First-principles data

Ta3W (R-3m), neutral Ta vacancy, 32-atom cell, W-rich by PET-OMat-S (machine-learned potential) => E_form 3.10 eV
triclinic LaAu9Zn3 (P-1), neutral vacancy on the Zn sublattice (V_Zn) (6-fold site), 26-atom cell, from the pure elements by PBEsol => E_form 0.95 eV
tetragonal V4Mo3Fe (P4/mmm), neutral vacancy on the Mo sublattice (v_Mo) (8-fold site), 32-atom cell, from the pure elements by r²SCAN (remark: doubtful) => E_form 3.71 eV
orthorhombic Ba2AuZn3 (Fmmm), neutral vacancy on the Au sublattice (V_Au), 36-atom cell, from the pure elements by PBEsol => E_form 1.68 eV
Ti6MoCu (I4/mmm), neutral Cu vacancy, 32-atom cell, from the pure elements by PBEsol => E_form 1.73 eV
Y2Sc3In3N8 (Cmm2), neutral Sc vacancy (site 1 of 2), 32-atom cell, from the pure elements by HSE06 (remark: doubtful: it includes the strain energy of another functional's geometry) => E_form 9.88 eV
triclinic Y8GaAl2 (P-1), neutral vacancy on the Al sublattice (V_Al), 33-atom cell, from the pure elements by r²SCAN => E_form 2.01 eV
trigonal calcium digermanide (P-3m1), neutral vacancy on the Ge sublattice (V_Ge) (site 3 of 4), 36-atom cell, Ge-rich by r²SCAN+SOC (remark: doubtful: it includes the strain energy of another functional's geometry) => E_form 2.30 eV
tetragonal Ga2Sn2Bi (I4/mmm), neutral Ga self-interstitial (Ga_i), 25-atom cell, from the pure elements by rSCAN (remark: doubtful: it includes the strain energy of another functional's geometry) => E_form 0.01 eV
Pd3Ag2Al (C2/m), neutral Ag vacancy (site 3 of 3), 36-atom cell, from the pure elements by TM (remark: doubtful: it includes the strain energy of another functional's geometry) => E_form 1.80 eV
tetragonal PtNiAl2 (I-4m2), neutral Al-on-Pt antisite (Al_Pt), 36-atom cell, from the pure elements by HSE06 (remark: doubtful: it includes the strain energy of another functional's geometry) => E_form 1.75 eV
tetragonal HgFeC4N4S4 (I-4), neutral H interstitial (H_i), 28-atom cell, from the pure elements by SevenNet-l3i5 (machine-learned potential) => E_form 0.63 eV
orthorhombic BeGePAs (I2_12_12_1), neutral Ge-on-P antisite (Ge_P), 64-atom cell, from the pure elements by SOGGA (remark: doubtful: it includes the strain energy of another functional's geometry) => E_form 1.22 eV
rhombohedral Cd3Zn4S4Se3 (R3m), neutral O interstitial (O_i), 42-atom cell, from the pure elements by PBEsol => E_form 0.16 eV
trigonal ordered Zr0.5Ti1.5C (P-3m1), neutral vacancy on the Zr sublattice (V_Zr), 36-atom cell, from the pure elements by SevenNet-l3i5 (machine-learned potential) => E_form 3.59 eV
trigonal TiTa3V8 (P3m1), neutral vacancy on the Ta sublattice (v_Ta) (next to 4 Ta and 12 V), 36-atom cell, from the pure elements by r²SCAN+rVV10 => E_form 6.21 eV
cubic Rb2OsF6 (Fm-3m), neutral vacancy on the Os sublattice (V_Os), 36-atom cell, from the pure elements by SevenNet-l3i5 (machine-learned potential) => E_form 6.01 eV
CaMgCu2P2 (P-3m1), neutral P interstitial, 24-atom cell, from the pure elements by BEEF-vdW => E_form 1.92 eV
rhombohedral Ag3Cu2 (R-3m), neutral vacancy on the Cu sublattice (V_Cu), 35-atom cell, Ag-rich by SevenNet-l3i5 (machine-learned potential) => E_form 1.14 eV
BaSr8As6 (R-3), neutral As interstitial, 30-atom cell, from the pure elements by SevenNet-0+D3(BJ) (machine-learned potential) (remark: doubtful: it relaxed to a cell whose proportions differ from the given one's by over 8%) => E_form -0.14 eV
rhombohedral Li2TlBiCl6 (R-3), neutral vacancy on the Cl sublattice (V_Cl), 30-atom cell, from the pure elements by PBEsol => E_form 2.85 eV
BaPb2I6 (R-3m), neutral I vacancy (site 3 of 3), 36-atom cell, from the pure elements by rVV10 => E_form 3.61 eV
rhombohedral Zr2InC (R-3m), neutral Zr-on-In antisite (Zr_In), 52-atom cell, from the pure elements by PET-OMat-S (machine-learned potential) => E_form 1.31 eV
monoclinic PbCdSn2Te4 (P2/m), neutral Te-on-Pb antisite (Te_Pb), 32-atom cell, from the pure elements by PBEsol => E_form 1.09 eV
orthorhombic BaSn2O3 (Pca2_1), neutral vacancy on the Sn sublattice (V_Sn) (site 2 of 2), 24-atom cell, from the pure elements by PBEsol => E_form 2.22 eV
hexagonal SrZn3Ga2 (P6/mmm), neutral vacancy on the Sr sublattice (V_Sr), 36-atom cell, from the pure elements by r²SCAN (remark: doubtful) => E_form 2.17 eV
Nb6Mn5Ru (Immm), neutral Nb vacancy (next to 6 Mn, 6 Nb and 2 Ru), 24-atom cell, from the pure elements by MACE-MPA-0 (machine-learned potential) => E_form 3.03 eV
monoclinic La3Rh7Au2 (C2/m), neutral vacancy on the Au sublattice (V_Au), 36-atom cell, from the pure elements by r²SCAN => E_form 1.38 eV
rhombohedral Sc4IrNiCu2 (R-3m), neutral vacancy on the Cu sublattice (V_Cu), 32-atom cell, from the pure elements by HSE06 (remark: doubtful: it includes the strain energy of another functional's geometry) => E_form 0.79 eV
hexagonal TiNiC (P-62m), neutral vacancy on the Ni sublattice (V_Ni), 27-atom cell, from the pure elements by r²SCAN => E_form 0.68 eV
rhombohedral LiSnAs (R-3m), neutral vacancy on the Sn sublattice (V_Sn), 24-atom cell, from the pure elements by TPSS (remark: doubtful) => E_form 1.47 eV
tetragonal Sr2Cu2SSeF2 (P4mm), neutral Cu-on-Se antisite (Cu_Se), 32-atom cell, from the pure elements by SOGGA (remark: doubtful: it includes the strain energy of another functional's geometry) => E_form 3.94 eV